Computed values

Within r2SCAN+D4, a neutral H<sub>i</sub> center in InAl<sub>2</sub>N<sub>3</sub> (No. 44) (54-atom simulation cell, with respect to the elemental phases) is found to have a defect formation energy of 2.04 eV. MnInCu2Se4 (I-42m) was studied in PBEsol+DMFT, where its largest lasting moment of a d shell in the paramagnet equals 4.345 μB and its largest instantaneous moment of a d shell equals 4.409 μB. A neutral Sb<sub>i</sub> center in ordered InP<sub>0.5</sub>Sb<sub>0.5</sub> (No. 6) (24-atom simulation cell, with respect to the elemental phases) was studied in WC (remark: doubtful: it includes the strain energy of another functional's geometry), where its defect formation energy equals 2.21 eV. The (11-20) face of GaAl<sub>3</sub>N<sub>2</sub>P<sub>2</sub> (No. 156) (t<sub>film</sub> = 5.2 Å) was studied in PBEsol, where its electron affinity equals 4.15 eV.